DFT results

## GaAlAsBi in I212121, +1% biaxial strain in the (001) plane
MACE-MPA-0 (machine-learned potential) results
energy relative to the unstrained cell: 1.111 meV/atom
mean in-plane stress, positive in tension: 0.624 GPa

## Rb₂Pd₃Se₄ in #70, +1% [010] uniaxial strain, lateral dimensions fixed
PBEsol results
energy relative to the unstrained cell: 0.204 meV/atom
uniaxial stress, positive in tension: 0.439 GPa